Computed values

Calculations on CrMo$_2$HfN$_4$ (P$\bar{6}$m2, hexagonal) (P-6m2 order with 14% unlike pairs) with PBEsol yield a density of states within about 0.4 eV of the Fermi level of 0.483 states/eV per atom, a spin polarisation near the Fermi level of 14.45 %, a largest spin moment on one atom of 1.277 μB and an energy relative to the P3m1 order of 0.331 meV/atom.
With WC, we obtain for hexagonal close-packed Ni (remark: doubtful) a mean Fermi velocity of 1.977 10⁵ m/s.
With r2SCAN, we obtain for CoRh$_5$ (P4/mmm, tetragonal) (remark: doubtful) a density of states within about 0.4 eV of the Fermi level of 1.232 states/eV per atom.
Calculations on Ba4Zr3O10 (I4/mmm) (at 12 GPa) with GAM yield a mean electron mass of 0.54 electron masses.
With vdW-DF-cx, we obtain for InAlLa$_2$O$_6$ (R$\bar{3}$, rhombohedral) a volume of 12.5 Å³ per atom.
With SevenNet-l3i5 (machine-learned potential), we obtain for In$_3$Cd$_2$ZnV (C2/m, monoclinic) a bulk modulus of 44 GPa.
With mTASK, we obtain for SnLi$_2$F$_6$ (P$\bar{3}$1m, trigonal) a calculated band gap of 8.42 eV.
Calculations on CoMnF$_6$ (R$\bar{3}$, rhombohedral) with WC (remark: doubtful: the gap is so narrow that the bands may be crossed or inverted) yield a calculated smallest direct gap of 0.087 eV.
Calculations on AlIrNbLi (F$\bar{4}$3m, cubic) with HSE06 yield a calculated smallest direct gap of 1.561 eV and a hole mass (harmonic mean over directions) of 0.257 m_e.
Calculations on Ti5WCo4 (P4/mmm) with HISS yield a volume of 13.3 Å³ per atom.
With r2SCAN, we obtain for CuPdSc$_2$ (P4/mmm, tetragonal) an energy of formation of -0.61 eV per atom.
Calculations on Pb$_3$PdP$_4$ (I$\bar{4}$2m, tetragonal) with SevenNet-l3i5 (machine-learned potential) yield an energy of formation of 0.09 eV per atom.
With LDA, we obtain for InAl3P3Sb (Pmm2) (+2% uniaxial strain along [001]) a mean electron mass of 0.31 electron masses.
Calculations on Mg$_2$Cd$_5$S$_6$Se (R3m, rhombohedral) with r2SCAN yield a density of 4.166 g/cm³, a mean distance to the nearest neighbour of 2.511 Å, a lattice constant a of 4.144 Å, a lattice constant c of 70.93 Å and a mean distance from the Mg site to its 4 nearest neighbours of 2.500 Å.
Calculations on Pt$_6$CoCr (P4mm, tetragonal) with r2SCAN yield an energy of formation of -0.23 eV per atom.
With HSE06, we obtain for La2YCu3O6 (C2/m) (+3% biaxial strain in the (001) plane, other dimensions held) a calculated band gap of 3.89 eV.